With HSE06, we obtain for CuAg2SbS4 in I-42m a calculated band gap of 0.68 eV.

With optB86b-vdW, we obtain for gamma′-AlNi3 in Pm-3m a calculated band gap of 0.00 eV. In experiments on it, the band gap is 0 eV (Cu3Au type, a metal, no gap).

With HSE06, we obtain for PbSi9 in Imm2 (remark: doubtful) a calculated band gap of 0.29 eV.

Calculations on ScSeH in P-6m2 (at the lattice parameters of ScSH) with PBE0 yield a calculated band gap of 1.98 eV.

Calculations on Cs2KLaI6 in Fm-3m with PBE0 yield a calculated band gap of 5.17 eV.

Calculations on InAl3P3N in P3m1 with rVV10 yield a calculated band gap of 0.00 eV.

With HSE06, we obtain for Sn2O3 in P2_1/c ((001) plane strained biaxially by -1.5%) a calculated band gap of 2.12 eV.

Calculations on Ag10InSn in C2/m (-1.5% biaxial strain in the (001) plane) with PBEsol yield a calculated band gap of 0.00 eV.

Calculations on AuRb2Br in R-3m (at the lattice parameters of Rb2AuCl) with HSE06 yield a calculated band gap of 3.33 eV.

Calculations on InTl2Sc3Te6 in C2/m with HSE06 yield a calculated band gap of 0.42 eV.

Calculations on InScY2N4 in Cmmm ((001) plane strained biaxially by +2.4%, remaining dimensions unchanged) with PBE0 yield a calculated band gap of 2.49 eV.

With mBEEF, we obtain for Al2PBi in I-42d a calculated band gap of 1.33 eV.

Calculations on RbKI2O6 in Pm with r2SCAN yield a calculated band gap of 2.98 eV.

With HSE06, we obtain for GaZnAgTi in P4mm a calculated band gap of 0.00 eV.

Calculations on ZnPtHfMg in F-43m ((001) plane strained biaxially by -1.5%) with HSE12s yield a calculated band gap of 0.00 eV.

With DD-r2SCANH, we obtain for TaK3SeTe3 in R3m a calculated band gap of 2.76 eV.

With HSEsol, we obtain for Pt5Se6Te4 in P3m1 a calculated band gap of 0.00 eV.

With PBEsol+U, we obtain for MnSe in Pmc2_1 (at the lattice parameters of MnS) (remark: doubtful: a control may not isolate what it is meant to, or may not be quite as described) a calculated band gap of 0.96 eV. As measured, unstrained MnSe (NaCl type, Fm-3m) has a band gap of 2.5 eV.

Calculations on purple plague (AuAl2) in Fm-3m (-1.5% biaxial strain in the (111) plane) with HSE06 yield a calculated band gap of 0.00 eV. In the lab, unstrained AuAl2 (Fm-3m) shows a band gap of 0 eV (a metal, no gap).

With r2SCAN+SOC, we obtain for NbMoW10 in P-1 a calculated band gap of 0.00 eV.

With r2SCAN+rVV10, we obtain for Mg2Cd3S3Se2 in R3m a calculated band gap of 1.40 eV.

With HISS, we obtain for Cu2ZnGeSeSTe2 in Cm (on the lattice of Cu2ZnSiSeSTe2) (remark: doubtful) a calculated band gap of 0.84 eV.

With HSE06, we obtain for BiCaBO4 in C2/m a calculated band gap of 4.78 eV.

Calculations on Cd3NCl2I in Pm with r2SCAN+rVV10 yield a calculated band gap of 1.28 eV.